Computed values

## (2×1)-reconstructed Si(100) surface with each dimer atom capped by a single F, etch step (*Si)2(*SiF)SiF + HF(g) → (*Si)(*SiF)SiF2 + *SiH (HF breaking the Si-Si back bond; doped with P; P in place of a subsurface Si, two bonds from the site), 1.18 nm² supercell
transition-state theory on rev-vdW-DF2//r2SCAN+rVV10 results
remark: r2SCAN+rVV10 missed its lab check on barriers; a state is metallic, and so sensitive to the k-mesh; for very heavy doping, and the dopant's effect is uncertain by about 0.1 eV
log10 reaction rate (s⁻¹ per free site, from gas, 1 Torr, 25 °C): -15.8
log10 reaction rate (s⁻¹ per free site, from gas, 1 Torr, 250 °C): -7.7
log10 reaction rate (s⁻¹ per free site, from gas, 1 Torr, 600 °C): -3.3
log₁₀[k(25 °C)/s⁻¹] for reaction from the adsorbed complex: -12.2
log₁₀[k(250 °C)/s⁻¹] for reaction from the adsorbed complex: -1.7
log₁₀[k(600 °C)/s⁻¹] for reaction from the adsorbed complex: 3.9